Simulation summary

When H interstitial defect in the vicinity of the monoclinic HfO2(001)/a-SiO2 interface (distance to interface 1 = 0.9 Å, in a-SiO2, CN(O) = 1 at q = +1, CN(Si) = 1 at q = -1) is calculated with TASK (remark: one site in one model; shallow levels aren't counted), the stable charge state (EF at VBM of monoclinic HfO2) is 1 e and the lowest-energy charge state with EF at the CBM of monoclinic HfO2 is -1 e.